Calculated properties

Zn₂SiO₄ (zinc silicate) (Pbam, #55) was studied in DFT-PBEsol, where its a equals 4.926 angstrom, its b lattice parameter equals 9.368 angstrom, its c equals 2.778 angstrom, its D_calc equals 5.772 g/cm³, its mean NN distance equals 1.855 angstrom and its minimum atomic pair distance r_min equals 1.803 angstrom. Measurements on Zn2SiO4 (willemite, R-3) find a density of 4.17 g/cm³ (X-ray density from cell).

PbCdTe₂ (R3m, #160) was studied in r2SCAN+D3(BJ), where its a equals 4.544 angstrom and its c equals 25.69 angstrom.

Sb substituting for As in PdAs2 (Pa-3) (1 in 16) was studied in DFT-PBE, where its a equals 6.109 angstrom, its mean dopant–neighbour distance over the 4 closest atoms equals 2.621 angstrom and its change in cell volume per atom equals 1.661 %.

MgZn₅O₆ (P3̄m1, #164) was studied in DFT-PBE, where its a equals 3.055 angstrom and its c equals 14.94 angstrom.

HgIn2Se4 (C2) was studied in DFT-PBEsol, where its a equals 8.278 angstrom, its b lattice parameter equals 11.54 angstrom, its c equals 5.855 angstrom, its D_calc equals 6.261 g/cm³, its mean NN distance equals 2.615 angstrom and its average nearest-neighbor distance around In (CN = 4) equals 2.609 angstrom. As measured, HgIn2Se4 (defect chalcopyrite, I-4) has a density of 6.3 g/cm³.

Within DFT-PBE, Pt (Fm-3m) is found to have an a of 3.966 angstrom, a D_calc of 20.77 g/cm³, a mean NN distance of 2.804 angstrom and a minimum atomic pair distance r_min of 2.804 angstrom. In experiments on it, a = 3.93 Å and the density is 21.4 g/cm³ (cubic).

Si3CO8 (C2) was studied in DFT-PBEsol, where its a equals 6.569 angstrom, its b lattice parameter equals 6.560 angstrom and its c equals 6.520 angstrom.

A Sb substitutional on S (Sb_S) (next to 3 Hf) in a sheet of Hf₂ZrS₆ (1 in 18) was studied in DFT-PBEsol, where its a equals 3.607 angstrom, its b lattice parameter equals 18.73 angstrom, its thickness between the outermost atoms equals 3.450 angstrom, its mean dopant–neighbour distance over the 3 closest atoms equals 2.945 angstrom and its relative variation of the area per atom equals -0.420 %.

Within DFT-r2SCAN, a Te substitutional on Sb (Te_Sb) (next to 4 In) in ordered In₀.₅Ga₀.₅Sb (R3m, #160) (25% Te) is found to have an a of 4.495 angstrom, a c of 45.97 angstrom, a mean dopant–neighbour distance over the 4 closest atoms of 2.948 angstrom and a change in cell volume per atom of 4.638 %.

Within DFT-r2SCAN, a Sn substitutional on In (Sn_In) (next to 3 As and 1 P) in CuPt-ordered InP₀.₅As₀.₅ (R3m, #160) (1 in 14) is found to have an a of 4.251 angstrom, a c of 21.02 angstrom, a mean dopant–neighbour distance over the 4 closest atoms of 2.618 angstrom and a change in cell volume per atom of 1.320 %.

Within DFT-PBEsol, ZrTiO4 (P21/m) is found to have an a of 6.194 angstrom, a b lattice parameter of 3.849 angstrom and a c of 9.369 angstrom.

ordered In₀.₄Ga₀.₄Al₀.₂P (R3m, #160) was studied in DFT-PBEsol, where its a equals 3.971 angstrom, its c equals 48.84 angstrom, its D_calc equals 4.115 g/cm³, its mean NN distance equals 2.392 angstrom and its minimum atomic pair distance r_min equals 2.346 angstrom.

Bi substituting for Te in NiAs-type MgTe (P63/mmc) (1 in 24) was studied in DFT-r2SCAN, where its a equals 4.206 angstrom, its c equals 6.898 angstrom, its mean dopant–neighbour distance over the 6 closest atoms equals 2.995 angstrom and its change in cell volume per atom equals 0.374 %.

A Pd substitutional on Ir (Pd_Ir) in Ba₂CaIrO₆ (Fm3̄m, #225) (1 in 4) was studied in DFT-PBE (remark: not the ground state), where its a equals 8.466 angstrom, its mean dopant–neighbour distance over the 6 closest atoms equals 2.007 angstrom and its change in cell volume per atom equals -0.041 %.

Within DFT-PBEsol, cubic Li3Bi (Fm-3m) is found to have an a of 6.652 angstrom. Experiment gives Li3Bi (Fm-3m) a = 6.721 Å (cubic BiF3 type).

A Zn substitutional on Li (Zn_Li) (site 1 of 3) in Li₄MoCrO₈ (Amm2, #38) (1 in 8) was studied in DFT-PBEsol, where its a equals 6.274 angstrom, its b lattice parameter equals 5.838 angstrom, its c equals 8.576 angstrom, its mean dopant–neighbour distance over the 4 closest atoms equals 2.026 angstrom and its change in cell volume per atom equals 0.685 %.